Simulation summary

Crystal & Case & Theory & Remark & Binding energy to the surface (negative if bound) [eV] & Shift in adsorption energy vs. the clean surface (positive if weaker) [eV] \\
\hline
MoCl5 adsorbed on Si-terminated Mo3Si(110) precovered with 8.9 Si per nm² & 1.35 nm² cell & rev-vdW-DF2 & this method missed its lab check on clean surfaces; it may split as it lands & -2.80 & 0.92 \\